Computed values

[r2SCAN on HSE06 geometries] monoclinic hafnia [P21/c], In substitutional on Hf neighboring interstitial H, charge -1, spin 1/2, about C1 symmetry, nucleus: Hf with 7 O at 2.10 to 2.24 Å and 1 H at 2.38 Å, with the most spin (remark: this charge is never the stable one): net spin on the atom (in its Voronoi cell) = 0.280 electrons
[r2SCAN on HSE06 geometries] HZO (HfZrO4) [Pc], Al substitutional on Zr neighboring a N substitutional on O, polar orthorhombic phase, Hf and Zr in alternate (001) planes, charge -1, spin 1/2, on the O site with 1 Hf and 2 Zr at a mean 2.11 Å, about C1 symmetry, nucleus: Hf with 6 O at 2.02 to 2.32 Å and 1 N at 2.22 Å, 2.22 Å from the atom with the most spin: net spin on the atom (in its Voronoi cell) = -0.005 electrons